When the v_Cu⁰ defect in MoCu2Te4 [I-4, tetragonal] (35-atom simulation cell, with respect to the elemental phases) is calculated with MACE-MPA-0 (machine-learned potential) (remark: doubtful: it includes the strain energy of another functional's geometry), the ΔE_f is 0.7 eV. When the Ga_Mg⁰ defect in GaMg2Ba2 [C2/c, monoclinic] (40-atom simulation cell, with respect to the elemental phases) is calculated with LDA (remark: doubtful: it includes the strain energy of another functional's geometry), the ΔE_f is -0.5 eV. We ran SevenNet-l3i5 (machine-learned potential) on the v_Au⁰ defect in Au2K3CsSb2 [Pm, monoclinic] (32-atom simulation cell, with respect to the elemental phases) (remark: doubtful: it relaxed to a cell whose proportions differ from the given one's by over 8%) and found that its ΔE_f is 1.0 eV. We ran optPBE-vdW on a neutral Au-on-Y antisite in Y2PdAu3Ga4 [P-4m2] (30-atom cell, from the pure elements) (remark: doubtful: it includes the strain energy of another functional's geometry) and found that its ΔE_f is 3.0 eV. When a neutral Al vacancy (site 3 of 3) in Y2NiAl8 [P4/mmm] (33-atom cell, from the pure elements) is calculated with PET-OMat-S (machine-learned potential), the ΔE_f is 1.6 eV. When the v_Mn⁰ defect in orthorhombic NiMnGe [Pnma, orthorhombic] (24-atom simulation cell, with respect to the elemental phases) is calculated with r2SCAN+rVV10 (remark: doubtful: it includes the strain energy of another functional's geometry), the ΔE_f is 1.5 eV. We ran PBEsol on the v_C⁰ defect (site 1 of 2) in Lu4B3C4 [P2/m, monoclinic] (44-atom simulation cell, with respect to the elemental phases) and found that its ΔE_f is 0.9 eV. We ran r2SCAN+D3(BJ)-ATM on the v_Ca⁰ defect in Al5Ag4Ca2 [Fmmm, orthorhombic] (33-atom simulation cell, with respect to the elemental phases) and found that its ΔE_f is 3.0 eV. We ran r2SCAN on the v_O⁰ defect (site 4 of 5) in FeZnPO5 [P-1, triclinic] (32-atom simulation cell, with respect to the elemental phases) and found that its ΔE_f is 4.4 eV. When the v_Ni⁰ defect (next to 10 Ni and 2 Sb) in Ni8Sb [I4/mmm, tetragonal] (supercell of 27 atoms, under nickel-rich conditions) is calculated with SevenNet-l3i5 (machine-learned potential), the ΔE_f is 0.6 eV. When the v_Al⁰ defect in Al2Sc3YN6 [P2/m, monoclinic] (24-atom simulation cell, with respect to the elemental phases) is calculated with PBEsol (remark: doubtful: a reported test of magnetic order or of stability may not show what is said of it), the ΔE_f is 6.8 eV. We ran LDA on the P_i⁰ defect in Ga6NP3As2 [Pm, monoclinic] (24-atom simulation cell, with respect to the elemental phases) (remark: doubtful: it includes the strain energy of another functional's geometry) and found that its ΔE_f is 1.0 eV. When the v_Au⁰ defect in AuPdRhZr [Pmmm, orthorhombic] (32-atom simulation cell, with respect to the elemental phases) is calculated with MACE-MPA-0 (machine-learned potential), the ΔE_f is 2.0 eV. When the v_O⁰ defect in Ti6NO2 [P-31m, trigonal] (27-atom simulation cell, with respect to the elemental phases) is calculated with SCAN+rVV10 (remark: doubtful: it includes the strain energy of another functional's geometry), the ΔE_f is 6.0 eV. We ran PBEsol on the v_Zn⁰ defect in ordered Hf0.5Zr0.5Zn2 [F-43m, cubic] (24-atom simulation cell, with respect to the elemental phases) and found that its ΔE_f is 1.9 eV. When the As_In⁰ defect in AlGa2InAs4 [Pmm2, orthorhombic] (32-atom simulation cell, with respect to the elemental phases) is calculated with OFR2 (remark: doubtful: it includes the strain energy of another functional's geometry), the ΔE_f is 1.9 eV. When the v_Rh⁰ defect in Bi4Rh [C2/m, monoclinic] (supercell of 30 atoms, under rhodium-rich conditions) is calculated with PET-OMAD-S (machine-learned potential), the ΔE_f is 1.1 eV. We ran r2SCAN on a neutral Br vacancy in FrMnBr3 [P63/mmc] (30-atom cell, from the pure elements) (remark: not the ground state) and found that its ΔE_f is 3.6 eV. When the v_La⁰ defect (site 2 of 2) in La2CaSe4 [P2/m, monoclinic] (28-atom simulation cell, with respect to the elemental phases) is calculated with optPBE-vdW (remark: doubtful: it includes the strain energy of another functional's geometry), the ΔE_f is 8.2 eV. We ran r2SCAN on the Al_i⁰ defect in AlAgBaH6 [F-43m, cubic] (36-atom simulation cell, with respect to the elemental phases) (remark: doubtful: it includes the strain energy of another functional's geometry) and found that its ΔE_f is 1.5 eV. When a neutral Se interstitial in BaSrSe2O6 [R-3] (30-atom cell, from the pure elements) is calculated with SOGGA11 (remark: doubtful: it includes the strain energy of another functional's geometry), the ΔE_f is 3.3 eV. We ran HSE06 on the v_Pd⁰ defect (11-fold site) in Pd6Sb2P [P31m, trigonal] (27-atom simulation cell, with respect to the elemental phases) (remark: doubtful: it includes the strain energy of another functional's geometry) and found that its ΔE_f is 0.8 eV. When a neutral Au vacancy in NbRuAu [Cmcm] (36-atom cell, from the pure elements) is calculated with PBEsol, the ΔE_f is 1.1 eV. When a neutral Cu-on-Ge antisite in CuAlGe [F-43m] (24-atom cell, from the pure elements) is calculated with MACE-MPA-0 (machine-learned potential), the ΔE_f is 0.0 eV. When a neutral Zr interstitial in LaZrGe [P4/nmm] (24-atom cell, from the pure elements) is calculated with r2SCAN, the ΔE_f is 2.4 eV. When the v_Mg⁰ defect (next to 1 Bi, 10 Mg and 1 Nb) in BiNbMg14 [P-6m2, hexagonal] (48-atom simulation cell, with respect to the elemental phases) is calculated with OFR2 (remark: doubtful: it includes the strain energy of another functional's geometry), the ΔE_f is 0.9 eV. We ran LDA on the Cu_Al⁰ defect (9-fold site) in Al2Cu2Pt [P3m1, trigonal] (30-atom simulation cell, with respect to the elemental phases) (remark: doubtful: it includes the strain energy of another functional's geometry) and found that its ΔE_f is 1.5 eV. We ran LDA on the v_Y⁰ defect (3-fold site) in Ni2Y5As [Fmmm, orthorhombic] (32-atom simulation cell, with respect to the elemental phases) (remark: doubtful: it includes the strain energy of another functional's geometry) and found that its ΔE_f is 1.8 eV. We ran vdW-DF-C09 on the Pt_S⁰ defect (site 5 of 5) in Pt2Sn2S7Te [Cm, monoclinic] (24-atom simulation cell, with respect to the elemental phases) (remark: doubtful: it includes the strain energy of another functional's geometry) and found that its ΔE_f is 2.2 eV. When a neutral Sc-on-Te antisite (site 2 of 3) in Sc4SiTe3 [P2/c] (32-atom cell, from the pure elements) is calculated with HSE06 (remark: doubtful: it includes the strain energy of another functional's geometry), the ΔE_f is 5.1 eV. We ran MACE-MPA-0 (machine-learned potential) on the v_Bi⁰ defect (9-fold site) in Bi3Ca4Ba2F2 [I4/mmm, tetragonal] (33-atom simulation cell, with respect to the elemental phases) and found that its ΔE_f is 3.7 eV. When the La_Zn⁰ defect (site 1 of 3) in InZn4Ag3La2 [P-4m2, tetragonal] (30-atom simulation cell, with respect to the elemental phases) is calculated with HSE06 (remark: doubtful: it includes the strain energy of another functional's geometry), the ΔE_f is 1.1 eV.